Computed values

With TM, we obtain for strontium monoxide (SrO) in P6_3/mmc (initialized in the wurtzite phase) an energy difference ΔE vs. the rock salt (B1) structure of 111.8 meV per atom.
With DFT-LDA, we obtain for NiAs-type baria in P6_3/mmc (P63/mmc starting geometry) an energy difference ΔE vs. the rock salt (B1) structure of -5.99 meV per atom.